Computed values

compound  symmetry  system  functional  remark  result
CaMg2S3  Immm  neutral vacancy on the Ca sublattice, 30-atom supercell  HSE  -  calculated E_LUMO − E_HOMO 0.000 eV
InAlAsSb  Cm  neutral vacancy on the In sublattice (next to 3 As and 1 Sb), 32-atom supercell  DFT-LDA  -  calculated E_LUMO − E_HOMO 0.000 eV
InAl3P3As  Pmm2  neutral P antisite on the In site, 32-atom supercell  GW (G0W0@r²SCAN)  doubtful: the k-points may have missed a band edge, or a crossing of bands  calculated E_LUMO − E_HOMO 0.559 eV
YInO3  P63cm  Ba-on-Y substitution (site 2 of 2), 1-in-6 replacement  DD-RSH-CAM  -  calculated E_LUMO − E_HOMO 0.000 eV; total spin magnetic moment of the cell 1 Bohr magnetons; highest spin moment of any atom 0.171 Bohr magnetons
Cu2CdSnS2Se2  Fmm2  Pb-on-Sn substitution, 1-in-4 replacement  HISS  -  calculated E_LUMO − E_HOMO 1.129 eV
MgHfTi2O7  C2  neutral Ti self-interstitial, 33-atom supercell  DD-RSH-CAM  -  calculated E_LUMO − E_HOMO 3.571 eV; total spin magnetic moment of the cell 4 Bohr magnetons; highest spin moment of any atom 0.906 Bohr magnetons
K2NiF4-type Ba2SnO4  -  Mo-on-Sn substitution, 1-in-5 replacement  TASK  doubtful: the run may have ended in a false, metastable or unconverged electronic or spin state  calculated E_LUMO − E_HOMO 0.000 eV
chalcopyrite CuInS2  -  -  AM05  -  calculated E_LUMO − E_HOMO 0.077 eV
Pb4SSe2Te  Cmmm  As-on-Se substitution, 1-in-8 replacement  GGA-PBEsol  -  calculated E_LUMO − E_HOMO 0.000 eV
SrAu4Sn  F-43m  Ni-on-Au substitution, 1-in-16 replacement  r²SCAN  -  calculated E_LUMO − E_HOMO 0.000 eV
CdZnSSe  P3m1  Cl substituting for S (next to 4 Cd), 25% Cl  GGA-PBEsol  -  calculated E_LUMO − E_HOMO 0.000 eV
In4GaAs5  Cm  -  MS1  -  calculated E_LUMO − E_HOMO 0.026 eV